Calculated properties

Q: What does SevenNet-l3i5 (machine-learned potential) give for Mg2CuPt3Zn6 (Imm2, no. 44)?
A: The Voigt–Reuss–Hill shear modulus is 29.93 GPa, the Young's modulus (Voigt–Reuss–Hill average) is 82.63 GPa, the highest zone-center phonon frequency of the computed cell is 278.1 1/cm, the mixing enthalpy with respect to P6/mmm MgPt2Zn3 and P6/mmm MgCu2Zn3 is -12.90 meV atom⁻¹, the ν_VRH is 0.380 and the longitudinal wave velocity of the polycrystalline aggregate is 4.107 km/s.

Q: What does rev-vdW-DF2 give for PdNiGe (P4/nmm, no. 129) (uniaxial [110] strain of +1.5%)?
A: The frequency of the lowest Γ-point optical mode (negative values denote imaginary frequencies) is 85.70 1/cm.

Q: What does GGA-PBEsol give for SrGeBr (R-3m, no. 166) (remark: doubtful: it relaxed to a cell whose proportions differ from the given one's by over 8%)?
A: The frequency of the lowest Γ-point optical mode (negative values denote imaginary frequencies) is 45.10 1/cm.

Q: What does HSE give for TaMo2 (Cmcm) (remark: doubtful: it includes the strain energy of another functional's geometry)?
A: The ΔE_f is -0.1 eV/atom.

Q: What does GGA-PBEsol give for Hg4Zn3Se2Te5 (R3m, no. 160)?
A: The bulk modulus B is 47 GPa.

Q: What does LDA give for Sc3Cu4Si2 (P-62m) (on the lattice of Sc3Zn4Si2)?
A: The mean density of states in a window of roughly ±0.2 eV centred on E_F is 0.607 states/eV per atom.

Task: estimate the DD-r2SCANH result for Li2O (P42/mnm) (started as Pnnm).
Answer: theoretical VBM–CBM gap 6.9 eV
Measurements on Li2O (Fm-3m) find a band gap of 8.0 eV (single crystal).

Task: estimate the PET-OMat-S (machine-learned potential) result for AlB2P3 (P3m1, no. 156).
Answer: volume 14 Å³/atom

Task: estimate the rVV10 result for La4Ga2N (I4/mmm, no. 139) (remark: doubtful: it includes the strain energy of another functional's geometry).
Answer: ΔE_f -0.7 eV/atom

Task: estimate the M05-2X result for Mg3Sn3Zn2O8 (P4mm).
Answer: theoretical VBM–CBM gap 3.9 eV

Q: What does PET-OMat-S (machine-learned potential) give for Ca2CuGa (Fm-3m)?
A: The Voigt–Reuss–Hill shear modulus is 16.01 GPa, the Young's modulus (Voigt–Reuss–Hill average) is 41.94 GPa, the elastic stiffness c11 is 45.94 GPa, the elastic stiffness c12 is 32.05 GPa, the elastic stiffness c44 is 27.72 GPa and the ν_VRH is 0.309.

Q: What does HSE give for Cd2Zn2Se3Te (Pm, no. 6) (+6.75% [001]/[010] shear strain) (remark: without LO-TO splitting)?
A: The ω_max(Γ) is 204 1/cm.

Q: What does HSE give for B3 MgSe (+2.4% (001) biaxial strain)?
A: The theoretical direct gap E_g,dir is 3.474 eV.
When unstrained MgSe (zinc blende, F-43m) is measured, the band gap is 4.05 eV (300 K).

Task: estimate the rVV10 result for Ti2PSe2 (C2/m, no. 12).
Answer: volume 20 Å³/atom

Task: estimate the GGA-PBEsol result for MgTi2Rh3 (P4/mmm, no. 123).
Answer: elastic stiffness c33 234.4 GPa, elastic stiffness c44 73.94 GPa, Drude plasma energy ħω_p averaged over directions 3.415 eV, in-plane Drude plasma frequency 3.932 eV, intraband plasma frequency ω_p (E ∥ c) 2.014 eV and ρ × λ (directional average) 15.05 10⁻¹⁶ Ω m²

Task: estimate the GGA-PBEsol result for Ga4GeO4 (I-4, no. 82).
Answer: m_h* (harmonic average over directions) 2.147 m_e, Voigt–Reuss–Hill shear modulus 33.17 GPa, Young's modulus (Voigt–Reuss–Hill average) 86.99 GPa, elastic stiffness c11 99.21 GPa and elastic stiffness c12 51.60 GPa